Simulation summary

| Compound | System | Method | Shortest silicon-nickel distance [Å] | Shortest silicon-aluminum distance [Å] | QTAIM (Bader) atomic charge of the Si solute [e] | Grain boundary expansion relative to the clean boundary, measured along the boundary normal [Å] |
|---|---|---|---|---|---|---|
| substitutional Si on the Ni site at the Σ5(210)[001] symmetric tilt grain boundary of CsCl-type NiAl | with 2.73 solute atoms per square nanometre | r²SCAN | 2.27 | 2.51 | -0.94 | 0.07 |